thermally activated ALD of Mo on molybdenum (110) with a MoI4 half-cycle followed by the AlH3(N(CH3)3) half-cycle, doses: 10 Pa for 2 s then 100 Pa for 10 s, with 5 s purges by a mean-field microkinetic model on rev-vdW-DF2 (worse than guessing on published processes) (remark: this model missed its lab check; some by-products' volatility is assumed; saturation is unsure, as dense layers rebuild the surface; by-products leave only because the model's crowding weakens their binding; unlimited, CVD-like growth from an endless supply of gas, off the film's composition, with solid C favoured; the co-reactant alone keeps depositing its own metal; the outcome rests on a by-product's vapour pressure, which is very unsure) → net Mo GPC at 400 °C 54 atoms/nm²
thermal ALD process for Mo3Si with MoCl4 as the first precursor and SiH3CH3 as the second reactant on Si-terminated Mo3Si(110), doses: 10 Pa for 2 s then 100 Pa for 10 s, with 5 s purges by a mean-field microkinetic model on RPBE//rev-vdW-DF2 (worse than guessing on published processes) (remark: this model missed its lab check; saturation is unsure, as dense layers rebuild the surface; no growth of Mo3Si, with solid C favoured; that may be false, as this functional puts deposition too far uphill) → net Mo GPC at 300 °C 0.069 atoms/nm², net Si GPC at 300 °C 0.14 atoms/nm², net Mo GPC at 400 °C 0.00 atoms/nm², net Si GPC at 400 °C 0.00 atoms/nm²
thermal ALD of MoSi2 on Si-terminated tetragonal MoSi2(112) from Mo(PF3)6, then Si2H6, doses: 10 Pa for 2 s then 100 Pa for 10 s, with 5 s purges by a mean-field microkinetic model on rev-vdW-DF2 (worse than guessing on published processes) (remark: this model missed its lab check; saturation is unsure, as dense layers rebuild the surface; no growth of MoSi2; that may be false, as this functional puts deposition too far uphill) → net Mo GPC at 400 °C 0.00 atoms/nm², net Si GPC at 400 °C 0.00 atoms/nm²